{"formula": "WC-type NbN", "xc": "DFT-LDA", "remark": "doubtful: it includes the strain energy of another functional's geometry", "relative energy E_rel vs. the P63/mmc (form 1) polymorph [meV per atom]": -182.0}